Simulation summary

Crystal; Space group; System; Theory; Cleavage energy [J m-2]
CoTe; P4/nmm, #129; two-dimensional (2D) nanosheet, number of layers: 3; r2SCAN+rVV10; 0.58
MoReS3Te; Pmn2_1, #31; two-dimensional (2D) nanosheet, number of layers: 2; rVV10; 0.53
Ca2In2S5; P-3m1, #164; two-dimensional (2D) nanosheet, number of layers: 2; r2SCAN+D3(BJ); 0.28
ScSbSeTe2; C2/m, #12; two-dimensional (2D) nanosheet, number of layers: 2; HSE06+D3; 0.23
PoBiBr; P3m1, #156; two-dimensional (2D) nanosheet, number of layers: 3; PET-MAD-S 1.6+D3(BJ) (machine-learned potential); 0.41
MnS2; R-3m; sheet, 4 layers; rVV10; 0.33
CoAlCl6; C2, #5; two-dimensional (2D) nanosheet, layer count 1; rVV10; 0.26
RhSbS3; P21/m; sheet, 2 layers; rVV10; 0.39
ReSeTe; P-1, #2; two-dimensional (2D) nanosheet, layer count 1; rVV10; 0.42
LiAlP2S6; C2/c, #15; two-dimensional (2D) nanosheet, layer count 1; HSE06+D3; 0.19
stage-2 LiC12; -; two-dimensional (2D) nanosheet, number of layers: 3; r2SCAN+D3(BJ); 0.40
CrSb3S8; R-3m, #166; two-dimensional (2D) nanosheet, number of layers: 2; r2SCAN+rVV10; 0.31
Nb2Sn3S7Se3; Cm, #8; two-dimensional (2D) nanosheet, number of layers: 2; rVV10; 0.37
NbTe3; Cmcm, #63; two-dimensional (2D) nanosheet, layer count 1; r2SCAN+D3(BJ); 0.55
At; Cmce, #64; two-dimensional (2D) nanosheet, number of layers: 2; r2SCAN+D3(BJ); 0.24
WMo2S3Te3; Cm; sheet, 1 layer; r2SCAN+D3(BJ); 0.54
PtSSe; C2/m, #12; two-dimensional (2D) nanosheet, number of layers: 2; r2SCAN+D3(BJ); 0.45
ordered MoS1.4Se0.2Te0.4; Cm, #8; two-dimensional (2D) nanosheet, number of layers: 2; r2SCAN+D3(BJ); 0.46
Sb2SeTe2; C2/m, #12; two-dimensional (2D) nanosheet, number of layers: 2; r2SCAN+D3(BJ); 0.32
In3SeF7; P3m1, #156; two-dimensional (2D) nanosheet, number of layers: 2; HSE06+D3; 0.08
ordered HfS1.5Se0.5; P-3m1, #164; two-dimensional (2D) nanosheet, layer count 1; PET-OMat-S+D3(BJ) (machine-learned potential); 0.40
Bi2Sb4SeTe8; Cm, #8; two-dimensional (2D) nanosheet, number of layers: 2; PET-OMat-S+D3(BJ) (machine-learned potential); 0.39
CaO4Cl2; Ccce; sheet, 1 layer; r2SCAN+D3(BJ); 0.32
WSnS2Se2; Cm, #8; two-dimensional (2D) nanosheet, number of layers: 3; r2SCAN+rVV10; 0.36